With PBEsol, we obtain for cobalt aluminide (space group C2/m, no. 12) (spins ferromagnetic) a magnetic moment of 0.14 μB/atom.